Calculated properties

Calculations on a freestanding [100]-oriented nanowire, 0.8 nm in diameter, of W₂N (ditungsten nitride) in I4₁/amd, #141 (18 atoms per repeat, as W12N6) with r²SCAN yield a share of the bulk's bonds lost in the ideal cut (bonds of up to 2.53 Å) of 17 % and a share of undercoordinated atoms in the ideal cut of 67 %. Calculations on a freestanding [100]-oriented nanowire, 0.81 nm in diameter, of HfAl₃ in I4/mmm, #139 (D022 structure, 12 atoms per repeat, as Al9Hf3) with r²SCAN yield a share of the bulk's bonds lost in the ideal cut (bonds of up to 3.33 Å) of 36 % and a share of undercoordinated atoms in the ideal cut of 100 %. Calculations on a free-standing 0.64 nm diameter [001] nanowire of Cu3Al in Pmmn (with the a axis shorter than b, 12 atoms per repeat, as Al3Cu9) with r²SCAN yield a share of the bulk's bonds lost in the ideal cut (bonds of up to 3.08 Å) of 39 % and a share of undercoordinated atoms in the ideal cut of 92 %. With r²SCAN, we obtain for a freestanding [111]-oriented nanowire, 1.32 nm in diameter, of CoSi (cobalt monosilicide) in P2₁3, #198 (98 atoms per repeat, as Co49Si49) a share of the bulk's bonds lost in the ideal cut (bonds of up to 2.75 Å) of 18 % and a share of undercoordinated atoms in the ideal cut of 55 %. Calculations on a freestanding [001]-oriented nanowire, 0.84 nm in diameter, of ZrSi₂ (zirconium disilicide) in Cmcm, #63 (12 atoms per repeat, as Zr4Si8) with r²SCAN yield a share of the bulk's bonds lost in the ideal cut (bonds of up to 3.27 Å) of 31 % and a share of undercoordinated atoms in the ideal cut of 92 %. With r²SCAN, we obtain for a free-standing 1.03 nm diameter [100] nanowire of ZrN in Fm-3m (32 atoms per repeat, as Zr16N16) a share of the bulk's bonds lost in the ideal cut (bonds of up to 2.75 Å) of 17 % and a share of undercoordinated atoms in the ideal cut of 75 %.